DFT results

## SiGeO4 [C2221, no. 20]
GGA-PBEsol results
remark: doubtful: it includes the strain energy of another functional's geometry
energy of mixing from GeO2 and SiO2 in the P41212 structure: 14.78 meV/atom